We ran r2SCAN meta-GGA on YbMgAu (space group Pnma) and found that its absorptive part of the interband relative permittivity at 3 eV is 5.8 and its absorptive part of the interband relative permittivity at 5 eV is 2.9.

We ran r2SCAN meta-GGA on Hf₆CoAl₂ (space group P6̄2m) and found that its absorptive part of the interband relative permittivity at 3 eV is 15 and its absorptive part of the interband relative permittivity at 5 eV is 9.0.

We ran r2SCAN meta-GGA on Y2Ru5InSi2 (space group P4/mbm) and found that its absorptive part of the interband relative permittivity at 0.5 eV is 44, its absorptive part of the interband relative permittivity at 0.75 eV is 24, its absorptive part of the interband relative permittivity at 1 eV is 22, its absorptive part of the interband relative permittivity at 1.25 eV is 16, its absorptive part of the interband relative permittivity at 1.5 eV is 15 and its absorptive part of the interband relative permittivity at 2 eV is 14.

We ran r2SCAN meta-GGA on Ba5Pd2Au (space group I4/mcm) and found that its absorptive part of the interband relative permittivity at 3 eV is 5.7 and its absorptive part of the interband relative permittivity at 5 eV is 4.0.